First-principles data

At the HSE06 ΔSCF on r2SCAN+rVV10 geometries level, a surface O atom (bonded to 2 La, and to Zr of the adsorbate; 0.1 Å below the adsorbate-free surface's top heavy atom; one of 2 alike) beside the adsorbed product of the step O-H* + O-Zr(NMe2)3* → (O)2Zr(NMe2)2* + HNMe2 (earlier: Zr(NMe2)4 binds at O-H and loses NMe2 as HNMe2) on hydroxylated hexagonal La₂O₃(0001) (10.0 OH/nm²) (surface concentration Γ = 0.83 nm⁻²) (remark: its lab check passed, but had no case like this; one of several forms of this termination; the surface is metastable, as it has a lower form; the substrate's O line converged slowly; the product may have lower forms; a little less sure, as it converged slowly) shows an O 1s chemical shift referenced to the substrate's own O 1s line of 0.40 eV. According to LAK ΔSCF on r2SCAN geometries, an O atom (neighbours Ga at 1.87 Å (which has 4 O), Ga at 1.97 Å (4 O), In at 2.27 Å (5 O), In at 2.47 Å (6 O); 1.48 Å from the defect) at an O vacancy (charge +2; the missing O was bonded to 3 Ga; nearest metals Ga at 1.6 Å, Ga at 2.0 Å, Ga at 2.1 Å, In at 2.9 Å and Ga at 3.6 Å) in amorphous InGaO_x (In/Ga = 1/5) (remark: not checked against measurements; a learned potential made the glass; without the cell's charged background, about 0.2 eV higher per unit of positive charge) has a ΔEB(O 1s) with respect to the pristine-film O average of 0.71 eV.